Simulation summary

formula; space group; system; expt.; functional; remark; result
GaAuS2; Cc, No. 9; Sn substitutional on Ga (Sn_Ga), 1 in every 8 substituted; -; B3LYP; -; "calculated widest gap near the Fermi level 1.123 eV; calculated gap between filled and empty levels 1.123 eV; net spin moment of the cell 1 μB; largest spin moment on one atom 0.176 μB"
KTl4Br5; Immm; Cl substituting for Br (site 1 of 3), 1 in 15; -; hybrid DFT (HSE06); -; "calculated widest gap near the Fermi level 3.256 eV; calculated gap between filled and empty levels 3.256 eV"
FeKFCl2; P4/mmm, No. 123; Cs substitutional on K (Cs_K), 1 in every 6 substituted; -; HSE12; doubtful; calculated widest gap near the Fermi level 4.992 eV
fergusonite TaLuO4; C2/c, No. 15; Nb substitutional on Lu (Nb_Lu), 1 in every 4 substituted; -; HSE12; -; "calculated widest gap near the Fermi level 3.065 eV; calculated gap between filled and empty levels 2.258 eV; net spin moment of the cell 2 μB; largest spin moment on one atom 1.537 μB"
Al2Ga3In2P7; R3m, No. 160; Ge substitutional on Al (Ge_Al) (site 1 of 2), 16.7% Ge-doped; -; TPSSh; doubtful; "calculated widest gap near the Fermi level 0.615 eV; net spin moment of the cell 1 μB"
MgNbRuAl; F-43m; neutral Mg-on-Ru antisite, 32-atom cell; -; hybrid DFT (HSE06); -; "calculated widest gap near the Fermi level 0.255 eV; calculated gap between filled and empty levels 0.000 eV"
Na2AgP; Cmcm; -; -; r2SCAN+D4; -; "calculated widest gap near the Fermi level 0.980 eV; calculated gap between filled and empty levels 0.980 eV"
TiZrMgO5; Cm, No. 8; -; -; hybrid DFT (HSE06); -; "calculated widest gap near the Fermi level 4.715 eV; calculated gap between filled and empty levels 4.715 eV"
SnGe3Si; Cm, No. 8; -; -; hybrid DFT (HSE06); -; "calculated widest gap near the Fermi level 0.646 eV; calculated gap between filled and empty levels 0.646 eV"
Mg2BaP2; I4/mmm, No. 139; neutral Mg vacancy (V_Mg), 45-atom simulation cell; -; v2-sregTM; -; "calculated widest gap near the Fermi level 0.915 eV; calculated gap between filled and empty levels 0.000 eV"
InAgTe2; I-42d, No. 122; -; band gap 0.96 eV (chalcopyrite); sX-LDA; -; "calculated widest gap near the Fermi level 0.747 eV; calculated gap between filled and empty levels 0.747 eV"
ScPS4; -; Sn substitutional on Sc (Sn_Sc) in a sheet, 1 in every 6 substituted; -; DFT (r2SCAN); -; "calculated widest gap near the Fermi level 1.151 eV; calculated gap between filled and empty levels 0.285 eV"